Computed values

We ran PBEsol ΔSCF on r²SCAN+rVV10 geometries on a C atom (in C4H10O3P; bonded to 3 H and C) of reacted BuPO3H2 (split into C4H10O3P (on Si) and H (on O)) on amorphous SiO2 after drying, with 1.4 free OH/nm² and exposed, strained Si centers (0.69 nm⁻² coverage) (remark: not checked against measurements; one small patch, and a learned potential made the glass; the surface is metastable, as it has a lower form; other products may be lower) and found that its core-level C 1s binding-energy shift (relative to C bonded to 3 H and C in gaseous BuPO3H2) is -0.25 eV.